Calculations on the gas-phase dissociative ionization e⁻ + MoCl5(NMe3) → MoCl5 + NMe3⁺ + 2 e⁻ with PBE0-D3(BJ)//ωB97X-D3(BJ) (remark: not checked against measurements) yield a thermodynamic threshold energy at 0 K of 8.42 eV.
With RPBE-D3//r2SCAN+rVV10, we obtain for HBr on amorphous HfO2 with 6.7 OH/nm² (molecular adsorption, coverage 0.84 nm⁻²) (remark: not checked against measurements; one small patch, and a learned potential made the glass; at best metastable, as a reacted form is lower in r2SCAN+rVV10) a ΔE_ads (negative means binding) of -0.39 eV.